Simulation summary

Formula & Symmetry & System & Functional & Result \\
\hline
hexagonal Fe₃AlGe₂ & P6/mmm & without spin polarization & DFT-PBEsol & electronic DOS in a window of about ±0.4 eV centered on the Fermi energy 1.563 states/eV per atom; ΔE relative to the FM-initialized calculation 230.3 meV per Fe atom \\
NaLi3PtO4 & Cm & Cm order with 58% unlike pairs & WC & electronic DOS in a window of about ±0.4 eV centered on the Fermi energy 0.728 states/eV per atom \\
tetragonal ordered Hf₀.₅Ti₀.₅Pd₂ & P4/mmm & - & DFT-r2SCAN & electronic DOS in a window of about ±0.4 eV centered on the Fermi energy 0.562 states/eV per atom; ΔE relative to the Cmmm configuration 2.721 meV per atom \\
Ti4S5Te3 & Pm & - & rev-vdW-DF2 & electronic DOS in a window of about ±0.4 eV centered on the Fermi energy 0.464 states/eV per atom \\